Compound; Theory; Remark; Thermodynamic threshold energy at 0 K [eV]
gas-phase dissociative electron attachment e⁻ + TeCl(NHMe) → Te(NHMe)⁻ + Cl; PBE0-D3(BJ)//ωB97X-D3(BJ); not checked against measurements; 1.28